{"formula": "a free-standing (101) film of 6 cation layers cut from tetragonal (P42/nmc) Hf0.5Zr0.5O2", "case": "indexed on a 3.6 × 3.6 × 5.2 Å cell, Hf and Zr in alternate planes, bare, doped with 2 Gd for Hf and 1 O vacancy per 45 Å² cell, dopants in the middle layers", "xc": "one-shot HSE06 on r2SCAN+rVV10 orbitals and geometries", "remark": "not checked against measurements; the doped film is only metastable", "E_sol vs. Gd2O3 (bixbyite, consumed) and HfO2 (monoclinic, released) [eV per Gd]": -0.258}